Computed values

Compound, Symmetry, Case, Method, Remark, "Minimum resonant phonon-scattering frequency, sharp or broad, from the phase shifts δ(ω) [THz]"
zinc-blende ZnSe, F-43m, "N on Se's site, charge -1", r2SCAN + T-matrix, not checked against measurements; the defect's scattering is probably a little low; a charged defect's resonance can depend on the cell's size, 2.9
cubic diamond (carbon), -, "substitutional Ba impurity, charge -2", HSE06 (partly with r2SCAN force constants) + T-matrix, "not checked against measurements; from a small supercell, whose images affect the defect strongly", 4.8
rutile SnO2, P42/mnm, "As on Sn's site, charge +1", HSE06 (partly with r2SCAN force constants) + T-matrix, not checked against measurements; the defect's scattering is probably a little low; a charged defect's resonance can depend on the cell's size, 4.7
4H-silicon carbide, P63mc, "Ca replacing C, 4H polytype, hexagonal (h) C site, charge +3, 1 unpaired electron, Ca relaxed off the site", PBEsol (partly with r2SCAN force constants) + T-matrix, "not checked against measurements; the defect's scattering is probably a little low; a charged defect's resonance can depend on the cell's size; leaves out scattering by the defect's spin or reorientation; rough, as its electronic state depends on the k-points", 3.1
alpha-aluminium oxide, -, "F in an interstitial position, charge -1", r2SCAN + T-matrix, not checked against measurements; the defect's scattering is probably a little low; a charged defect's resonance can depend on the cell's size, 5.4
indium gallium zinc oxide, R3m, "Au replacing Ga, ordered model, neutral", HSE06 (partly with r2SCAN force constants) + T-matrix, "not checked against measurements; the real, disordered material conducts heat much less well", 1.7
β-gallia, -, "Sb replacing Ga, octahedral Ga site, neutral", r2SCAN + T-matrix, not checked against measurements, 1.5
ZB indium(III) arsenide, -, "Ti replacing In, charge +1", PBEsol (partly with r2SCAN force constants) + T-matrix, not checked against measurements; the defect's scattering is probably a little low; a charged defect's resonance can depend on the cell's size; the host's gap nearly or wholly closes in this functional, 1.8
diamond cubic silicon, Fd-3m, "substitutional Er impurity, charge -1, Er relaxed off the site", r2SCAN + T-matrix, "not checked against measurements; rough, as an atom is too loosely held to be harmonic", 0.98